[DFT (PBEsol)] orthorhombic Hg4STe3 (space group Pmm2), neutral antisite tellurium on the sulfur sublattice, 32-atom cell, chemical potentials of the pure elements (remark: doubtful): E_f = 0.00 eV
[DFT (PBE)] orthorhombic Nb2VSn (space group Ama2): theoretical density = 8.330 g/cc, average distance from each atom to its closest neighbor = 2.641 Å, a-axis lattice constant = 5.182 Å, lattice parameter b = 7.340 Å, cell parameter along the c axis = 7.452 Å, mean nearest-neighbour (NN) distance of vanadium for a coordination number of 14 = 3.028 Å